Simulation summary

Task: estimate the B3LYP-D4/C-PCM result for TS1 for Si-N hydrolysis of SiF3-NHSi(CH3)3 (SiCN cluster model) in water (3 further explicit waters, in pure water, associative path; at this point: Si-O forms).
Answer: Si-N distance (bond to the leaving group) 1.676 Å, magnitude of the imaginary frequency 141 cm-1, Si-O distance (forming bond) 2.288 Å and angle between the forming bond and the bond to the leaving group 84 degrees

Task: estimate the r2SCAN+rVV10 result for the reaction SiH2(NEt2)2 → SiH2(NEt2)* + NEt2* (dissociative adsorption) on adsorbate-free α-quartz SiO2(0001) slab capped by siloxane linkages (1.44 nm² surface cell) (remark: the saddle may be that of another motion).
Answer: zero-point correction to the activation barrier (from the adsorbed state) -0.01 eV and zero-point correction to the transition-state energy (relative to the separated reactants) -0.01 eV

Task: estimate the HSE06 result for Be on B's site next to N on B's site in h-BN (P63/mmc) (at the measured lattice, charge 0, Cs symmetry).
Answer: mean distance from N to 2 N neighbours (for the defect's N) 1.359 Å

Q: What does PBE0-D3(BJ)//ωB97X-D3(BJ) give for the protonolysis reaction MoCl3F3(g) + HCl(g) → MoCl4F2(g) + HF(g) (remark: the same calculation in ωB97M-V missed its lab check on transition metals' reaction enthalpies)?
A: The reaction enthalpy at 298 K is 12.5 kJ/mol.

Q: What does r2SCAN give for an O atom (bonded to 2 In and 1 Ga; 2.92 Å from the defect) at an O vacancy holding one H (charge +1; as H on metal; the missing O was bonded to 1 In and 2 Ga; nearest metals Ga at 1.7 Å, Ga at 1.8 Å, In at 2.6 Å, Ga at 3.3 Å and In at 3.7 Å) in amorphous In-Ga oxide (In:Ga = 1:5) (remark: not checked against measurements; a learned potential made the glass; without the cell's charged background, about 0.2 eV higher per unit of positive charge; with the core hole its sign may differ)?
A: The initial-state O 1s binding-energy shift (relative to its element's mean in the defect-free film) is -0.44 eV and the initial-state O 1s binding-energy shift (relative to the same atom without the defect) is 0.01 eV.

Task: estimate the PBEsol result for vacancy-compensated Ca-doped Pca2₁ Hf0.75Zr0.25O2, Ca on 3.12% of cation sites and vacancies on 1.56% of O sites (zero external stress, one Hf23Zr8CaO63 SQS supercell, one domain, index 1 for the long axis and 3 for the polar axis, pointing along P relative to fluorite) (remark: not checked against measurements).
Answer: piezoelectric constant d33 -2.0 pm/V, piezoelectric constant d31 -1.8 pm/V, piezoelectric constant d32 -2.5 pm/V, piezoelectric constant d15 -2.4 pm/V, piezoelectric constant d24 7.7 pm/V and piezoelectric constant d33,f of a clamped film (along c) -3.39 pm/V

Q: What does r2SCAN on r2SCAN+rVV10 geometries give for an unsupported (001) nanosheet comprising 6 cationic layers of orthorhombic Pca21-Hf0.5Zr0.5O2 (polar axis ∥ c, Hf–Zr alternating planes, 1×2 cell, 2(OH⁻ on +P face + H⁺ on −P face), 2 Lu on Hf and 1 V_O per 53 Å² cell, dopants at the +P surface, in its outermost cation layer) (remark: not checked against measurements; includes a lasting rearrangement of the host; sensitive to the arrangement of H)?
A: The change on doping in the vacuum-level step (polarization's positive face minus polarization's negative face) is 0.50 eV.

Task: estimate the r2SCAN+rVV10 result for polar orthorhombic (Pca21) HfO2 with Al on 6.25% of the cation sites and Mo on 3.12% of the cation sites (stress-free, one quasi-random Hf29Al2MoO64 cell) (remark: not checked against measurements).
Answer: lattice constant a 5.239 Å, lattice constant b 4.984 Å and lattice constant c 5.024 Å

Q: What does PBEsol on HSE06 geometries give for a defect pair of an In monovacancy and a N-for-O substitution (VIn–NO) in bixbyite In2O3 (Ia-3, #206) (+1 charge state, spin-1/2, at the In site with 6 O neighbors at an average distance of 2.19 Å, near-C1 symmetry) (remark: this charge is never the stable one)?
A: The net spin on all the In atoms is 0.08 electrons, the net spin on all the N atoms is 0.58 electrons and the net spin on all the O atoms is 0.34 electrons.

Q: What does r2SCAN on r2SCAN+rVV10 geometries give for a C atom (bonded to O and Mo; one of 5 alike) of intact adsorbed Mo(CO)6 on hydroxylated (0001) surface of wurtzite ZnO with 5.6 bridging OH groups per nm² (at a coverage of 0.92/nm²) (remark: the slab has an unscreened polarization field; a bond of the surface opens)?
A: The Bader charge of C (ground state) is 0.90 e, the Bader charge of C (with the core hole, counting its charge) is 0.34 e, the adsorbate's gain of Bader electrons with the core hole (which overstates the charge transfer) is 0.20 and the range of the initial-state C 1s shifts over the like atoms (highest less lowest) is 0.55 eV.

Task: estimate the r2SCAN ΔSCF on r2SCAN+rVV10 geometries result for an O atom (bonded to C; O-C 1.14 Å; one of 2 alike) of intact adsorbed Co2(CO)8 on pristine Cu(111) (at a coverage of 1.14/nm²) (remark: not checked against measurements; at best metastable, as a reacted form is lower; a charge-transfer final state, so the main line may lie higher).
Answer: core-level O 1s binding-energy shift (relative to O bonded to C in gaseous Co2(CO)8, a mean over 6 such atoms, after adding the adsorbate-free surface's work function) -1.87 eV and final-state (screening) part of the O 1s shift (relative to O bonded to C in gaseous Co2(CO)8, a mean over 6 such atoms, after adding the adsorbate-free surface's work function) -1.89 eV

Task: estimate the HISS result for Fe on Si's site near the interface of pseudomorphic Si0.75Ge0.25 on Si(001) (2.1 Å from the interface 1 plane, in Si0.75Ge0.25, coordinated to 4 Si) (remark: one site in one model; shallow levels aren't counted).
Answer: stable charge with the Fermi level at the VBM of Si0.75Ge0.25 0.00 e and stable charge with the Fermi level at the CBM of Si0.75Ge0.25 -2 e